PBEsol ΔSCF on r²SCAN+rVV10 geometries run on NH/TiN(111) (1 ML, bulk-continuation N sites), I atom (in I3Ti; bonded to Ti; accepting an H bond from N; one of 3 alike) of the adsorbed product of the step N-H* + TiI4 → N-TiI3* + HI, surface coverage 1.08 nm⁻² (remark: not checked against measurements; an idealized termination; the product may have lower forms) finished: core-level I 3d5/2 binding-energy shift (relative to I bonded to Ti in gaseous titanium tetraiodide, after adding the adsorbate-free surface's work function) = -5.00 eV